DFT results

[PET-MAD-S 1.6 (machine-learned potential)] B5N4P in R3m, -3% biaxial strain in the (0001) plane: average volume per atom = 7 A^3/atom